Computed values

formula	symmetry	method	remark	result
In3Cu2Ca	P6/mmm	r2SCAN meta-GGA	-	ε2^inter(3 eV) 11; ε2^inter(5 eV) 4.6
ScHfP2	I41/amd	r2SCAN meta-GGA	-	intensity reflection coefficient at 450 nm 37 %; intensity reflection coefficient at 550 nm 34 %; intensity reflection coefficient at 633 nm 30 %; intensity reflection coefficient at 650 nm 30 %
ZnNi2Co	Cmmm	r2SCAN meta-GGA	-	magnetization M 0.70 μ_B/atom
Cu2Co15La2	R-3m	r2SCAN meta-GGA	-	formation enthalpy 0.02 eV per atom
Np3BaTl2O12	R-3m	r2SCAN meta-GGA	-	atomic volume 17.8 Å³ per atom
La3Rh2Ga9	Immm	r2SCAN meta-GGA	-	Ga–Ga nearest-neighbor distance 2.58 Å; dNN(Rh–Ga) 2.61 Å; dNN(La–Rh) 3.11 Å; dNN(La–Ga) 3.16 Å
FeMn2TaC	P4/mmm	r2SCAN meta-GGA	-	elastic shear modulus 142 GPa; Young's modulus E 351 GPa; Poisson's ratio 0.23; density ρ 10.6 g cm⁻³; bulk modulus −V(∂P/∂V) 218 GPa; Ranganathan–Ostoja-Starzewski anisotropy index 0.13
KHoZnSe3	Cmcm	HSE06 hybrid DFT	4f levels left out	computed band-gap energy 2.99 eV